Simulation summary

surface reaction cyclo[C(CC)CCC(CH$_2$)CHCH](ads) → cyclo[C(CC)CCC(CH)CHCH](ads) + H(ads) on Ru(10$\bar{1}$5) | rev-vdW-DF2 (remark: this method missed its lab check) | reaction barrier measured from the adsorbed reactant 0.81 eV
the reaction Si(CH3)2(N(CH3)2)* → N(CH3)2* + Si(CH3)2* on Mo(110) | RPBE//rev-vdW-DF2 | reaction barrier measured from the adsorbed reactant 0.70 eV
Ir(211) surface reaction C2(ad) → 2 C(ad) | rev-vdW-DF2 (remark: this method missed its lab check) | reaction barrier measured from the adsorbed reactant 1.48 eV
the reaction Rh(acac)(CO)2* → Rh(CO)2* + acac* on Rh(211), acac: acetylacetonate | optB88-vdW//rev-vdW-DF2 (remark: the same calculation in rev-vdW-DF2 missed its lab check) | reaction barrier measured from the adsorbed reactant 0.36 eV | energy of the activated complex relative to the reactant in the gas phase -3.72 eV